First-principles data

formula & system & functional & remark & result \\
\hline
an O vacancy with added S near the interface of amorphous SiO2 on amorphous InGaZnO4 & 1.3 Å into the amorphous InGaZnO4 from interface 1 & HISS & one site in one model; a metastable level in HSE06; the glass itself may hold the carrier; includes a wider rearrangement of the stack; an unsure charge correction; the same calculation in HSE06 missed its lab check & ε(+4/+3) − E_VBM, a-InGaZnO4 2.96 eV \\
an O vacancy with added S near the interface of amorphous Al2O3 on amorphous InGaZnO4 & 2.4 Å into the amorphous InGaZnO4 from interface 1 & TASK & one site in one model; a metastable level in HSE06; the passivant doesn't stay bonded at the defect; includes a wider rearrangement of the stack; an unsure charge correction; the same calculation in HSE06 missed its lab check & ε(+6/+5) − E_VBM, a-InGaZnO4 1.13 eV \\